Simulation summary

pristine Mo(110), C atom (bonded to H and 2 C, and to 2 Mo of the surface) of intact adsorbed PhSH, coverage 0.89 per nm² by r²SCAN+rVV10 (remark: at best metastable, as a reacted form is lower) => internuclear distance of the carbon-hydrogen bond 1.10 Å, bond length d(C-C) 1.46 Å, shortest C–Mo bond length to the surface 2.46 Å, C-Mo bond length to surface (max) 2.48 Å, height h above the top non-H atom of the adsorbate-free slab 2.0 Å
wurtzite AlN in P63mc, Au on Al's site by HSE06 hybrid DFT => PL FWHM (300 K, electron capture, initial charge -1) 0.57 eV